First-principles data

optB88-vdW//r²SCAN+rVV10 run on dried amorphous SiO2, with strained, exposed Si and 1.4 free OH per nm², SiCl4 adsorbed, 1.45 nm² cell (remark: not checked against measurements; one patch of a glass that a learned potential made; the slab has a lower form) finished: molecular adsorption energy (negative if bound) = -0.73 eV
DFT (r2SCAN) run on a-InGaZnO4 at a low density of 5.24 g/cm³, O atom (bonded to 4 In; to 3 In without the defect; 3.99 Å from the defect) at interstitial H (charge -1; as a hydroxyl; nearest metals Ga at 2.5 Å, In at 2.6 Å, In at 2.8 Å, In at 2.8 Å and In at 3.1 Å) (remark: such values missed their lab check; a learned potential made the glass; metals trap two of the electrons, and in HSE06 such forms are almost never as stable as charge +1) finished: quadrupole coupling C_Q of ¹⁷O = 3.81 MHz, field-gradient asymmetry η = 0.61